- tetragonal germanium(IV) sulfide in I-42d, tetragonal, point defect S(Ge)^{0}, 24-atom supercell, Ge-rich conditions: RPBE (remark: doubtful: it includes the strain energy of another functional's geometry) defect formation energy 3.87 eV
- C15 Ni2Sc, point defect Cu(Ni), substituted fraction x = 1/16: DFT-r2SCAN density of electronic states g(E) within roughly 0.4 eV on either side of the Fermi level 0.728 states/eV per atom
- CuInS2 in P63/mmc, Cd substituting for Cu, 1 in 8: DFT-PBE energy of substitution 0.52 eV
- orthorhombic As2CoIrPd2 in Pmn21, orthorhombic, point defect Ni(Pd) (13-fold site), 25% Ni doping: DFT-PBEsol density of electronic states g(E) within roughly 0.4 eV on either side of the Fermi level 0.481 states/eV per atom
- monoclinic C2NbSi in Cm, monoclinic, point defect Sb(Si) (site 2 of 2), +1.2% biaxial strain in the (11-20) plane (indexed on the ordered cell), 25% Sb doping: DFT-PBE density of electronic states g(E) within roughly 0.4 eV on either side of the Fermi level 0.323 states/eV per atom
- monoclinic AsBiSb2Se3Te3 in Pm, monoclinic: RPBE+D3 (remark: doubtful: it includes the strain energy of another functional's geometry) enthalpy of mixing ΔH_mix from the Cm end members Bi2Sb2Se3Te3 and As2Sb2Se3Te3 3.412 meV/atom
- PdNi3Si4 in P21/m: DFT-PBE density of electronic states g(E) within roughly 0.4 eV on either side of the Fermi level 0.307 states/eV per atom, Voigt–Reuss–Hill shear modulus 73.52 GPa, Young's modulus (Voigt–Reuss–Hill average) 191.5 GPa, Poisson's ratio from the Hill-averaged bulk and shear moduli 0.302, isotropic aggregate VP 6.404 km s⁻¹, shear sound speed (polycrystalline) 3.410 km s⁻¹
- trigonal stannic oxide(0001) in P3221, trigonal, 6.3 Å thin film: DFT-HSE06 theoretical band gap 2.92 eV; vs measured: bulk SnO2 (phase not stated): band gap = 3.6 eV (bulk, approximate)